First-principles data

We ran r²SCAN+rVV10 on Be<sub>2</sub>AlSbTe<sub>2</sub> in P6<sub>3</sub>mc and found that its density ρ is 4.74 g/cm³ and its cohesive energy is 3.54 eV per atom.
We ran HSE06 on Na<sub>2</sub>CaMn<sub>2</sub>V<sub>2</sub>SiO<sub>12</sub> in I4<sub>1</sub>/acd and found that its theoretical minimum direct band gap is 2.71 eV.
When Cu<sub>2</sub>NiO<sub>4</sub> in C2/c is calculated with r²SCAN+U, the theoretical band gap is 0.58 eV.
We ran r²SCAN+rVV10 on AuVO4 in P21/m and found that its bulk modulus K is 47 GPa.
When BaW<sub>6</sub>O<sub>12</sub> in R-3 is calculated with r²SCAN, the enthalpy of formation is -2.24 eV per atom.
When Al<sub>3</sub>VO<sub>6</sub> in R3 is calculated with r²SCAN+U, the theoretical minimum direct band gap is 1.80 eV.
We ran G0W0 with the Bethe-Salpeter equation (from r²SCAN) on Ca<sub>9</sub>CdO<sub>10</sub> in C2/m and found that its theoretical E<sub>g</sub>^opt (G0W0+BSE) is 4.74 eV and its theoretical binding energy of the exciton associated with the optical gap is 0.75 eV.
We ran HSE06 on strontium lanthanum aluminate (SrLaAlO<sub>4</sub>) in Cmcm and found that its theoretical minimum direct band gap is 4.60 eV and its theoretical electronic band gap E<sub>g</sub> with SOC included is 4.60 eV.